Computed values

MgAg3Zn3 [P63/m], (0001) surface, 9.0 Å film | DFT-PBEsol | WF: 4.53 eV
tetragonal BiOCl | rev-vdW-DF2 | ΔHf: -1.46 eV per atom; vs experiment: formation enthalpy = -366.9 kJ/mol (298.15 K)
AuCu2(001) surface [I41/amd, no. 141], 5.7 Å film | hybrid DFT (HSE06) (remark: doubtful: the k-mesh, or the interpolation on it, may be too coarse) | WF: 4.58 eV
Ta2WMn, thin film exposing the (100) face, about 9 Å thick ({110} on the underlying cubic axes) | HSE12s+SOC | WF: 4.87 eV
LaRhNiSi2 [I-4m2, no. 119], substitutional Cu on the Ni site, 1 in 5 | DFT-PBEsol | density of states within about 0.4 eV of the Fermi energy: 0.761 states/eV per atom
Be2Hg2STe3 [Pmm2], neutral S-on-Te antisite (next to 2 Be), 32-atom cell, from the pure elements | DFT-PBEsol | ΔEf: -0.59 eV
φ-Mn3Al10, substitutional Co on the Mn site, 1 in 6 | r2SCAN+rVV10 | energy of substitution: -0.33 eV
CsKIn2I4 [P2/m, no. 10], neutral vacant I site (next to 1 Cs, 3 In and 2 K), 32-atom cell | DFT-PBEsol | total spin magnetic moment of the cell: 1 μ_B | largest single-site spin moment (m_max): 0.144 μ_B
Mg2BeCd3Te6 [P3m1, no. 156] | HISS | calculated width of the largest electronic gap close to EF: 2.379 eV | calculated ε(lowest unoccupied) − ε(highest occupied): 2.379 eV
CaTi3Bi4 [Fmmm, no. 69], substitutional vanadium on the Ti site (site 2 of 2), 1 in 12 | DFT (LDA) (remark: doubtful: it includes the strain energy of another functional's geometry) | energy of substitution: 1.02 eV
Pd5Ni(101) surface [P4/mmm, no. 123], 7.9 Å film | DFT (r2SCAN) | magnetic moment per atom: 0.51 μB/atom
delta-Al3Ni2 [P-3m1], Zr substituting for Al (6-fold site), 1 in 18 | mBEEF | energy of substitution: 1.46 eV
Tl2RuCl2Br4 [C2/m] | PBEsol+DMFT | maximum dynamically screened moment of a d shell in the paramagnetic state: 1.711 μ_B | max. instantaneous d moment: 2.113 μ_B
Sn2Ge3 [C2], Bi substituting for Sn (next to 2 Ge and 2 Sn), 1 in 12 | hybrid DFT (HSE06) | density of states within about 0.4 eV of the Fermi energy: 0.132 states/eV per atom
CaYNi2As2 [P63/mmc, no. 194], neutral Ca-on-As antisite, 36-atom cell | DFT-PBEsol | density of states within about 0.4 eV of the Fermi energy: 0.517 states/eV per atom
ZrW2MoN2(110) surface [P4mm, no. 99], 6.4 Å film | hybrid DFT (HSE06) | calculated E_gap: 0.00 eV
SrAg2GaSi(100) surface [I4mm, no. 107], 8.9 Å film | DFT-PBEsol | WF: 3.56 eV
VPt3S2Se6, 2D sheet | DFT-PBEsol | valence band maximum below the vacuum level: 4.97 eV
Ti3TaGa2N2 [P3m1, no. 156], substitutional Fe on the Ga site (next to 6 Ga and 6 Ti), 1 in 8 | DFT-PBEsol | density of states within about 0.4 eV of the Fermi energy: 0.472 states/eV per atom | spin polarisation near the Fermi level: -2.52 % | total spin magnetic moment of the cell: 1.669 μ_B | largest single-site spin moment (m_max): 2.284 μ_B
MoReS3Se [Pmm2], Ga substituting for Re (next to 4 S and 2 Se), 1 in 4 | HSE06+D3(BJ) (remark: doubtful: it includes the strain energy of another functional's geometry) | energy of substitution: 1.39 eV
LaYSc2O8 [Cm, no. 8] | hybrid DFT (HSE06) | calculated E_gap: 5.19 eV
Ba3Pd2Ga2 [Immm], (100) surface, 8.7 Å film | WC (remark: doubtful: it includes the strain energy of another functional's geometry) | surface energy: 0.77 J/m2
SrTiPt2Al [I-4m2], neutral Sr vacancy, 25-atom cell | v2-sregTM | density of states within about 0.4 eV of the Fermi energy: 0.909 states/eV per atom
BaAg2GaGe [P4/nmm] | PET-OMAD-S (machine-learned potential) | lowest optical-branch frequency at the BZ center (negative for an imaginary mode): 41.19 1/cm
Os4SiGe3 [R3, no. 146] | DFT (r2SCAN) | electron effective mass: 1.84 m_e
Ag8In2Sn [C2/m] | DFT-PBEsol | density of states within about 0.4 eV of the Fermi energy: 0.275 states/eV per atom | Hill shear modulus: 25.53 GPa | Hill Young's modulus EH: 70.54 GPa | VRH Poisson's ratio: 0.382 | polycrystalline longitudinal elastic wave velocity vl: 3.632 km s⁻¹ | S-wave velocity of the polycrystalline material: 1.588 km s⁻¹
CaAg3In(100) surface [I4mm, no. 107], 6.2 Å film | DFT (r2SCAN) | density of states within about 0.2 eV of the Fermi energy: 0.538 states/eV per atom
La3Zn2(101) surface [I4/mmm, no. 139], 11.0 Å film | DFT (r2SCAN) | density of states within about 0.2 eV of the Fermi energy: 1.107 states/eV per atom
HfZr2Fe [Cmc21] | SevenNet-0 (machine-learned potential) | bulk modulus B: 95 GPa
Ca2PtAu [P21/m], (010) surface, 8.8 Å film | DFT (r2SCAN) | WF: 2.99 eV
FeIr4ZnGa2 [P4/mmm, no. 123], neutral vacant Zn site, 32-atom cell | r2SCAN+rVV10 | density of states within about 0.4 eV of the Fermi energy: 0.276 states/eV per atom | spin polarisation near the Fermi level: 16.98 % | total spin magnetic moment of the cell: 16.93 μ_B | largest single-site spin moment (m_max): 3.411 μ_B
Zn4Al(0001) surface [R-3m, no. 166], 10.9 Å film | DFT (LDA) | WF: 4.47 eV